DFT results

r2SCAN gives rhombohedral ZnSnP$_{2}$ (R3m, No. 160) (on the lattice of ZnSnAs2) a wavenumber of the lowest-lying optical phonon at the Brillouin zone centre (negative if imaginary) of 68.59 cm⁻¹.

r2SCAN predicts that BaScAgTeSe2 (Cmc21) has an average distance d$_{avg}$ from Te to the 3 nearest atoms of 2.917 Å.

HSE06+D3(BJ) gives monoclinic Bi$_{3}$SbS$_{3}$Te$_{3}$ (Pm, No. 6) (-2.4% uniaxial strain along [010], other dimensions held) a computed band gap of 0.83 eV.

PBEsol predicts that tetragonal Ir$_{2}$PdGe$_{3}$ (P4/mmm, No. 123) has a formation energy per atom of -0.10 eV atom⁻¹.

HSE06 gives cubic BaNa$_{2}$Mg (Fm$\bar{3}$m, No. 225) an electronic density of states near the Fermi level (within about 0.2 eV) of 0.801 states/eV per atom, a mean magnitude of the group velocity on the Fermi surface of 4.676 10⁵ m/s, a Voigt–Reuss–Hill shear modulus of 3.68 GPa, a Young's modulus (Voigt–Reuss–Hill average) of 10.03 GPa, an elastic constant C$_{11}$ of 14.65 GPa and an elastic constant C$_{12}$ of 11.18 GPa.

PET-OMAD-S (machine-learned potential) gives rhombohedral ordered Sr$_{0.5}$Ca$_{0.5}$O (R$\bar{3}$m, No. 166) a V/N of 15.1 A^3/atom.

PBEsol predicts that gamma TiAl (-2% uniaxial strain along [001]) has a V/N of 15.7 A^3/atom.

PBEsol predicts that cubic MnFePdGa (F$\bar{4}$3m, No. 216) has a K$_{0}$ of 195 GPa.

PBEsol predicts that hexagonal Pt$_{3}$InSb (P$\bar{6}$m2, No. 187) (remark: doubtful: the cell is unstable against strain in DFT) has an elastic constant C$_{11}$ of 171.1 GPa, an elastic constant C$_{12}$ of 195.2 GPa, an elastic constant C$_{13}$ of 100.9 GPa, an elastic constant C$_{33}$ of 294.4 GPa and an elastic constant C$_{44}$ of 20.23 GPa.

PET-OMat-S (machine-learned potential) gives BaCu2Ni (R3m) a Voigt–Reuss–Hill shear modulus of 21.70 GPa, a Young's modulus (Voigt–Reuss–Hill average) of 57.46 GPa, an elastic constant C$_{11}$ of 121.1 GPa, an elastic constant C$_{12}$ of 50.96 GPa, an elastic constant C$_{13}$ of 21.65 GPa and an elastic constant C$_{33}$ of 79.87 GPa.

LDA predicts that tetragonal ordered Hg$_{0.5}$Zn$_{0.5}$O (I$\bar{4}$2d, No. 122) (remark: doubtful: it relaxed to a cell whose proportions differ from the given one's by over 8%) has a V/N of 13.6 A^3/atom.

PBEsol predicts that xenotime-type GdAsO$_{4}$ (+3.38% shear strain between [110] and [001]) has a magnetic moment of 1.17 μB per atom.

HSE06 gives orthorhombic ordered SiZr$_{0.5}$Ti$_{0.5}$O$_{4}$ (Cmm2, No. 35) a computed band gap of 3.64 eV.

r2SCAN predicts that trigonal Cd$_{3}$SSe$_{2}$ (P31m, No. 157) (remark: without LO-TO splitting) has an ω$_{max}$(Γ) of 269 cm⁻¹.

r2SCAN gives Mg2TiSnO6 (R3) a static k value of 14.2.

PBEsol predicts that HfSiC2 (Cm) (remark: without LO-TO splitting) has an ω$_{max}$(Γ) of 772 cm⁻¹.